Simulation summary

According to r²SCAN, Mo3Nb2Ti (space group P4/mmm, tetragonal) has an electrical resistivity at 300 K of 15.2 μΩ-cm.
According to r²SCAN, D019 Al3La has an electrical resistivity at 300 K of 24.5 μΩ-cm.
At the GGA-PBEsol level, SnZr2N (space group R3m, rhombohedral) (in the unit cell of Ti2SnN) shows an electrical resistivity at 300 K of 9.2 μΩ-cm.
According to GGA-PBEsol, Cu6PtIr (space group P4/mmm, tetragonal) has an electrical resistivity at 300 K of 8.2 μΩ-cm.
According to GGA-PBEsol, Rh2SrGe2 (space group I4/mmm, tetragonal) has an electrical resistivity at 300 K of 15.1 μΩ-cm.
According to GGA-PBEsol, Al4NbTi (space group Amm2, orthorhombic) has an electrical resistivity at 300 K of 16.7 μΩ-cm.
According to r²SCAN, YAg2Sr (space group Fm-3m, cubic) has an electrical resistivity at 300 K of 18.9 μΩ-cm.
At the r²SCAN level, Zr3C2N (space group P-3m1, trigonal) shows an electrical resistivity at 300 K of 12.3 μΩ-cm.